Computed values

zinc-blende AlAs [F-43m], Te on As's site next to a vacancy of Al, charge -2; DFT-r2SCAN; As Bader charge averaged over 3 atoms located 2.8 Å from the center of the defect -1.81 e; Al Bader charge averaged over 3 atoms located 3.2 Å from the center of the defect 1.97 e; Al Bader charge averaged over 6 atoms located 4.1 Å from the center of the defect 1.97 e; Al Bader charge averaged over 3 atoms located 4.9 Å from the center of the defect 1.97 e
GaAs (gallium monoarsenide), Ir substituting for Ga, charge +2; DFT-r2SCAN; As Bader charge averaged over 4 atoms located 2.4 Å from the center of the defect -0.34 e; Ga Bader charge averaged over 11 atoms located 4.0 Å from the center of the defect 0.65 e